Computed values

Task: estimate the MACE-MPA-0 (machine-learned potential) result for N1 Ti1 (+1.2% uniaxial strain along [001]).
Answer: energy difference ΔE with respect to the unstrained lattice 2.060 meV atom⁻¹ and uniaxial stress (tension positive) 5.698 GPa

Task: estimate the r²SCAN result for Mg3Sb2 in P-3m1 (+2% uniaxial strain along [11-20], other dimensions held).
Answer: energy difference ΔE with respect to the unstrained lattice 2.542 meV atom⁻¹ and uniaxial stress (tension positive) 1.540 GPa

Q: What does r²SCAN give for Br4 K2 Pt1 in P4/mmm, No. 123 (-1% biaxial strain in the (001) plane)?
A: The energy difference ΔE with respect to the unstrained lattice is 0.769 meV atom⁻¹ and the average in-plane normal stress (+ tensile, − compressive) is -0.333 GPa.

Task: estimate the LDA result for Pt1 S1 in P42/mmc, No. 131 (+3% uniaxial strain along [001]).
Answer: energy difference ΔE with respect to the unstrained lattice 9.535 meV atom⁻¹ and uniaxial stress (tension positive) 5.802 GPa

Q: What does GGA-PBEsol give for As1 B3 N2 in I-4m2, No. 119 (+1.6% biaxial strain in the (001) plane, other dimensions held)?
A: The energy difference ΔE with respect to the unstrained lattice is 7.776 meV atom⁻¹ and the average in-plane normal stress (+ tensile, − compressive) is 9.316 GPa.

Q: What does MACE-MPA-0 (machine-learned potential) give for rhombohedral GeTe (-0.8% biaxial strain in the (0001) plane)?
A: The energy difference ΔE with respect to the unstrained lattice is 0.765 meV atom⁻¹ and the average in-plane normal stress (+ tensile, − compressive) is -0.532 GPa.

Task: estimate the GFN1-xTB (tight binding) result for rocksalt PbSe (+3.6% uniaxial strain along [001], other dimensions held).
Answer: energy difference ΔE with respect to the unstrained lattice 26.63 meV atom⁻¹ and uniaxial stress (tension positive) 8.504 GPa

Task: estimate the GGA-PBEsol result for Ag (-1.5% biaxial strain in the (001) plane) (remark: doubtful: the k-mesh, or the interpolation on it, may be too coarse).
Answer: energy difference ΔE with respect to the unstrained lattice 1.783 meV atom⁻¹ and average in-plane normal stress (+ tensile, − compressive) -1.457 GPa

Task: estimate the LDA result for Al1 B1 P2 in P3m1, No. 156 (+3% uniaxial strain along [1-100]).
Answer: energy difference ΔE with respect to the unstrained lattice 7.997 meV atom⁻¹ and uniaxial stress (tension positive) 5.436 GPa

Task: estimate the BLYP result for Br1 O3 Rb1 in R3m, No. 160 (+1% biaxial strain in the (0001) plane, other dimensions held) (remark: doubtful: it relaxed to a cell whose proportions differ from the given one's by over 8%).
Answer: energy difference ΔE with respect to the unstrained lattice 0.582 meV atom⁻¹ and average in-plane normal stress (+ tensile, − compressive) 0.422 GPa

Q: What does GFN1-xTB (tight binding) give for zinc-blende BP in F-43m (+1% uniaxial strain along [111])?
A: The energy difference ΔE with respect to the unstrained lattice is 1.325 meV atom⁻¹ and the uniaxial stress (tension positive) is 3.521 GPa.

Task: estimate the vdW-DF result for cubic Na2S (+2% biaxial strain in the (001) plane).
Answer: energy difference ΔE with respect to the unstrained lattice 3.459 meV atom⁻¹ and average in-plane normal stress (+ tensile, − compressive) 1.104 GPa

Task: estimate the PET-OMat-S (machine-learned potential) result for F6 Na1 Sb1 in Fm-3m, No. 225 (-1.5% uniaxial strain along [111]).
Answer: energy difference ΔE with respect to the unstrained lattice 0.198 meV atom⁻¹ and uniaxial stress (tension positive) -0.215 GPa

Q: What does LAK give for K1 O3 Ta1 in Pm-3m, No. 221 (+2% biaxial strain in the (001) plane)?
A: The energy difference ΔE with respect to the unstrained lattice is 14.16 meV atom⁻¹ and the average in-plane normal stress (+ tensile, − compressive) is 8.911 GPa.

Q: What does GGA-PBEsol give for MgZnO2 in R3m (+2.25% uniaxial strain along [11-20], other dimensions held)?
A: The energy difference ΔE with respect to the unstrained lattice is 3.050 meV atom⁻¹ and the uniaxial stress (tension positive) is 4.630 GPa.

Q: What does revTPSS give for antifluorite Rb2Se in Fm-3m (-2.25% biaxial strain in the (001) plane, other dimensions held)?
A: The energy difference ΔE with respect to the unstrained lattice is 4.932 meV atom⁻¹ and the average in-plane normal stress (+ tensile, − compressive) is -0.820 GPa.

Task: estimate the PET-OMat-S (machine-learned potential) result for cubic SrF2 in Fm-3m, No. 225 (-3.6% biaxial strain in the (001) plane, other dimensions held).
Answer: energy difference ΔE with respect to the unstrained lattice 22.56 meV atom⁻¹ and average in-plane normal stress (+ tensile, − compressive) -6.530 GPa

Task: estimate the PET-MAD-S 1.6 (machine-learned potential) result for rutile SnO2 (+1.5% biaxial strain in the (001) plane).
Answer: energy difference ΔE with respect to the unstrained lattice 5.192 meV atom⁻¹ and average in-plane normal stress (+ tensile, − compressive) 4.464 GPa

Task: estimate the PBEsol+D3(BJ) result for As1 Li3 in P63/mmc, No. 194 (+3% uniaxial strain along [0001]).
Answer: energy difference ΔE with respect to the unstrained lattice 3.747 meV atom⁻¹ and uniaxial stress (tension positive) 2.980 GPa

Q: What does GGA-PBEsol give for C3 Si2 Ti1 in I-4m2, No. 119 (-0.5% biaxial strain in the (001) plane)?
A: The energy difference ΔE with respect to the unstrained lattice is 0.649 meV atom⁻¹ and the average in-plane normal stress (+ tensile, − compressive) is -1.716 GPa.

Task: estimate the r²SCAN result for rocksalt NaBr in Fm-3m, No. 225 (+1% uniaxial strain along [001]).
Answer: energy difference ΔE with respect to the unstrained lattice 0.287 meV atom⁻¹ and uniaxial stress (tension positive) 0.454 GPa

Q: What does BKS (force field) give for β-cristobalite SiO2 in I-42d, No. 122 (+2.25% biaxial strain in the (001) plane, other dimensions held) (remark: doubtful)?
A: The energy difference ΔE with respect to the unstrained lattice is 18.68 meV atom⁻¹ and the average in-plane normal stress (+ tensile, − compressive) is 7.526 GPa.

Q: What does MACE-MPA-0 (machine-learned potential) give for B2 AuZn in Pm-3m, No. 221 (+1% uniaxial strain along [111])?
A: The energy difference ΔE with respect to the unstrained lattice is 0.527 meV atom⁻¹ and the uniaxial stress (tension positive) is 1.022 GPa.

Q: What does PET-OMat-S (machine-learned potential) give for anatase TiO2 (-1% biaxial strain in the (001) plane)?
A: The energy difference ΔE with respect to the unstrained lattice is 2.050 meV atom⁻¹ and the average in-plane normal stress (+ tensile, − compressive) is -2.722 GPa.

Task: estimate the GGA-PBEsol result for Sb2 Sr1 Zn2 in P-3m1, No. 164 (+1.5% biaxial strain in the (0001) plane).
Answer: energy difference ΔE with respect to the unstrained lattice 3.767 meV atom⁻¹ and average in-plane normal stress (+ tensile, − compressive) 1.484 GPa

Q: What does optB86b-vdW give for Cl1 Na3 O1 in Pm-3m, No. 221 (+1.5% biaxial strain in the (001) plane)?
A: The energy difference ΔE with respect to the unstrained lattice is 1.933 meV atom⁻¹ and the average in-plane normal stress (+ tensile, − compressive) is 1.203 GPa.

Q: What does AM05 give for Ba2 Cl1 Cu1 O2 in R-3m, No. 166 (+1.5% uniaxial strain along [0001])?
A: The energy difference ΔE with respect to the unstrained lattice is 0.855 meV atom⁻¹ and the uniaxial stress (tension positive) is 0.732 GPa.

Task: estimate the MEAM (force field) result for L11 PtCu (+3% biaxial strain in the (0001) plane).
Answer: energy difference ΔE with respect to the unstrained lattice 20.72 meV atom⁻¹ and average in-plane normal stress (+ tensile, − compressive) 7.346 GPa

Q: What does PET-MAD-S 1.6 (machine-learned potential) give for B2 RuGa in Pm-3m, No. 221 (+2% biaxial strain in the (110) plane, other dimensions held)?
A: The energy difference ΔE with respect to the unstrained lattice is 13.41 meV atom⁻¹ and the average in-plane normal stress (+ tensile, − compressive) is 7.596 GPa.

Q: What does r²SCAN give for CuAu-ordered GaP0.5As0.5 (+0.75% biaxial strain in the (001) plane)?
A: The energy difference ΔE with respect to the unstrained lattice is 1.025 meV atom⁻¹ and the average in-plane normal stress (+ tensile, − compressive) is 1.007 GPa.

Task: estimate the LAK result for zinc-blende InP in F-43m (+1% uniaxial strain along [111]).
Answer: energy difference ΔE with respect to the unstrained lattice 0.848 meV atom⁻¹ and uniaxial stress (tension positive) 1.129 GPa

Q: What does MACE-MPA-0 (machine-learned potential) give for W (+2% biaxial strain in the (111) plane, other dimensions held)?
A: The energy difference ΔE with respect to the unstrained lattice is 29.67 meV atom⁻¹ and the average in-plane normal stress (+ tensile, − compressive) is 13.79 GPa.